Simulation summary

Task: estimate the r2SCAN+rVV10 result for a freestanding sheet of monoclinic MoSn4S10 (space group C2/m, monoclinic) (1 layer).
Answer: mean nearest-neighbour distance 2.517 Å, thickness d from the bottommost to the topmost atom 2.936 Å, unit-cell parameter a 6.311 Å and unit-cell edge length b 18.26 Å

Q: What does r²SCAN give for the tetragonal Sc2HfIn3(1 0 1) surface (space group P4/mmm, tetragonal) (9.2 Å film)?
A: The mean nearest-neighbour distance is 3.040 Å, the distance between the top and bottom atomic planes of the slab is 8.083 Å and the minimum nearest-neighbour distance is 2.998 Å.

Task: estimate the HSE result for the orthorhombic Ca2MgO3(0 0 1) surface (space group Immm, orthorhombic) (14.6 Å film).
Answer: mean nearest-neighbour distance 2.212 Å, distance between the top and bottom atomic planes of the slab 12.85 Å and minimum nearest-neighbour distance 2.078 Å

Q: What does r2SCAN+rVV10 give for a sheet of SnHfSe3 (space group P21/m) (1 layer)?
A: The mean nearest-neighbour distance is 2.676 Å, the thickness d from the bottommost to the topmost atom is 6.526 Å, the unit-cell parameter a is 3.829 Å and the unit-cell edge length b is 7.379 Å.

Task: estimate the r²SCAN result for the orthorhombic AgCuNiSn(0 1 0) surface (space group Ama2, orthorhombic) (8.9 Å film).
Answer: mean nearest-neighbour distance 2.559 Å, distance between the top and bottom atomic planes of the slab 7.524 Å and minimum nearest-neighbour distance 2.504 Å

Task: estimate the GGA-PBEsol result for a thin film exposing the (010) face of LaYIrGa (about 10 Å thick (on the ordered crystal's own axes), with Al for the outermost Ga).
Answer: mean nearest-neighbour distance 2.701 Å, thickness d from the bottommost to the topmost atom 8.669 Å and nearest-neighbour distance from a substitution site to the rest of the slab 2.498 Å

Task: estimate the HSE result for the hexagonal GaAl2As3(10-10) surface (space group P63mc, hexagonal) (3.5 Å film).
Answer: mean nearest-neighbour distance 2.398 Å, distance between the top and bottom atomic planes of the slab 1.810 Å and minimum nearest-neighbour distance 2.395 Å

Task: estimate the r²SCAN result for the hexagonal La2Ni2AsP(11-20) surface (space group P-6m2, hexagonal) (6.1 Å film).
Answer: mean nearest-neighbour distance 2.493 Å, distance between the top and bottom atomic planes of the slab 4.366 Å and minimum nearest-neighbour distance 2.199 Å